[Hg(C2H8N2)(OH)(H2O)]+ in water, distorted seesaw, singlet, ligand bound by 2 amine N; ligand, in any protonation state: ethylenediamine / ωB97M-V/SMD//B3LYP-D4 with no outer waters / IAO charge on Hg: 1.34 e / intrinsic atomic orbital charge on the ethylenediamine ligand: 0.32 e / IAO fragment charge of coordinated H2O: 0.02 e / IAO partial charge of the OH ligand: -0.67 e / most positive H atomic charge (IAO): 0.419 e